* sandwich of m-phase HfO2(010) between tungsten (110) slabs (oxygen content raised by 5.6 atoms per nm²), H on O's site (1.8 Å into the monoclinic HfO2(010) from the electrode's outer plane; nearest its centre are H at 0.0 Å, W at 1.9 Å and Hf at 2.1 Å) in a stack: PBEsol on r2SCAN geometries (remark: atoms' shifts narrowly missed their lab check; one small model of the interface; includes a wider rearrangement of the stack) initial-state ΔBE(W 4f) due to the defect (single atom, higher ΔBE of 2 site types 3.3 Å from defect center) 0.20 eV, change in initial-state O 1s binding energy caused by the defect at one atom 3.3 Å from its centre 0.03 eV, change in initial-state O 1s binding energy caused by the defect at one atom 3.4 Å from its centre -0.13 eV, change in initial-state O 1s binding energy caused by the defect at one atom 3.6 Å from its centre -0.79 eV